InMe3 adsorbed on Ge(100)-(2×1), with one Cl on each dimer atom, coverage 0.78 per nm², reacted: split into InC2H6Cl (with Cl from the surface, unbound) and CH3 (on Ge), 1 In-C bond opened
functional: rev-vdW-DF2//r2SCAN+rVV10
remark: not checked against measurements; other products may be lower
reactive adsorption energy relative to the gas-phase molecule (negative = exothermic): -1.68 eV

SiI4 adsorbed on bare W(110), coverage 0.88 per nm², reacted: split into Si (on W) and 4 × I (on W), 4 I-Si bonds opened
functional: vdW-DF2
remark: the same calculation in r2SCAN+rVV10 missed its lab check
reactive adsorption energy relative to the gas-phase molecule (negative = exothermic): -6.29 eV

Cu(110) with adsorbed SiCl₄ and no other surface species or termination layer, coverage 0.93 per nm², reacted: split into SiCl3 (on Cu) and Cl (on Cu), 1 Si-Cl bond opened
functional: vdW-DF2
remark: the same calculation in r2SCAN+rVV10 missed its lab check; other products may be lower
reactive adsorption energy relative to the gas-phase molecule (negative = exothermic): -1.34 eV

Si(OEt)4 adsorbed on bare Si(100), with buckled dimers (p(2×2)), coverage 0.85 per nm², reacted: split into SiC6H15O3 (on Si) and C2H5O (on Si), 1 Si-O and 1 C-H bonds opened and 1 Si-H bond formed
functional: HSE06-D3//r2SCAN+rVV10
remark: the same calculation in r2SCAN+rVV10 missed its lab check; other products may be lower
reactive adsorption energy relative to the gas-phase molecule (negative = exothermic): -2.45 eV